We ran r²SCAN on Al2GaP3 (No. 44) and found that its a-axis lattice constant is 3.867 Å, its b is 11.60 Å, its c is 5.462 Å, its ρ_calc is 2.937 g/cm³, its average nearest-neighbor distance is 2.366 Å and its min. P–1NN distance is 2.366 Å.
We ran r²SCAN on Cu2InNi (No. 123) and found that its density of states N(E) averaged over approximately EF ± 0.2 eV is 0.455 states/eV per atom, its average electron speed at the Fermi level is 6.295 10⁵ m/s, its direction-averaged Drude plasma frequency is 6.686 eV, its intraband plasma frequency ωp (E ∥ ab) is 7.082 eV, its bare c-axis plasma frequency ωp,c is 5.814 eV and its ⟨ρλ⟩ (orientational average) is 7.974 10⁻¹⁶ Ω m².
When InZr3 (No. 47) is calculated with r²SCAN (remark: without LO-TO splitting), the top zone-centre optical mode is 185 cm^-1.
When SrPt4Ag (F-43m) is calculated with r²SCAN, the ρ_calc is 14.59 g/cm³, the average nearest-neighbor distance is 2.848 Å, the a-axis lattice constant is 7.630 Å and the avg. distance from Pt to its 6 NNs is 2.698 Å.
When aluminium arsenide (AlAs) ((111)-plane biaxial strain: +2%, cell clamped out of plane) is calculated with r2SCAN+D4, the static dielectric constant κ is 10.5. Measurements on unstrained AlAs (zincblende, F-43m) find a static permittivity of 10.1 (298 K).
We ran PBEsol on Ga2AlSb3 (I-4m2) and found that its volume is 28.8 Å3/atom.
We ran SevenNet-l3i5 (machine-learned potential) on AuNiSn4 (No. 123) and found that its lowest ω_opt(Γ) (< 0 if imaginary) is 24.11 cm^-1.
When AsCa2Mg2P3Sr2 (No. 8) ([001], [010] shear strain component = +1.5%) is calculated with r²SCAN, the lowest ω_opt(Γ) (< 0 if imaginary) is 84.06 cm^-1.
We ran r²SCAN on Al7P4Sb3 (No. 160) and found that its calculated min. direct gap is 0.854 eV.
When CdN6 (No. 5) (-2.4% uniaxial deformation along [100]) is calculated with HSE06, the calculated min. direct gap is 3.609 eV.
We ran LDA on Al2S2Se (No. 44) and found that its E_form is -1.04 eV/atom.
When IrCd2 (Fm-3m) is calculated with r²SCAN, the volume is 21.2 Å3/atom.
We ran r²SCAN on Hf3Zr (No. 65) and found that its intrinsic resistivity at 300 K is 34.0 uOhm cm.
When CGeSi (No. 44) (-3% uniaxial deformation along [100]) is calculated with PBEsol, the volume is 14.0 Å3/atom.
When BN2Na2Rb (No. 139) (in the unit cell of KNa2BN2) is calculated with HSE06, the calculated min. direct gap is 3.905 eV.
When Ge2PbSi5 (No. 25) is calculated with HSE06, the E_form is 0.17 eV/atom.